1. trigonal GeSi5 (P3m1), +2.25% biaxial strain in the (0001) plane, other dimensions held: DFT (PBEsol) mean distance to the nearest neighbour 2.383 Å, shortest distance from Ge to its first shell of neighbours 2.420 Å, longest distance from Ge to its first shell of neighbours 2.421 Å
2. GeSb2SeTe3, 2D form, -1.2% biaxial strain in its plane: hybrid DFT (HSE06) (remark: doubtful: the step to a band edge, which was taken from another method's bands, may not hold here) calculated band gap 0.73 eV
3. Cd2InAl3O8 (Cm), +4.5% biaxial strain in the (001) plane: DFT (PBE) hole mass (harmonic mean over directions) 2.078 m_e
4. monoclinic ordered Cd0.25Zn0.75S (Cm), at 12 GPa: DFT (PBE) mean electron mass 0.19 electron masses